Simulation summary

* Sc4PdNi2Cu [R-3m]: r2SCAN+SOC density of states N(E) averaged over approximately EF ± 0.4 eV 0.645 states/eV per atom